Compound; Symmetry; Theory; Remark; Enthalpy of mixing ΔH_mix from the C2/m end members Zr₂HfTaC₂N₂ and Mo₂HfTaC₂N₂ [meV/atom]
monoclinic Zr₃MoHf₂Ta₂C₄N₄; C2/m; HSE06 hybrid DFT; doubtful: it includes the strain energy of another functional's geometry; -31.24
monoclinic ZrMo₃Hf₂Ta₂C₄N₄; C2/m; HSE06 hybrid DFT; doubtful: it includes the strain energy of another functional's geometry; -8.963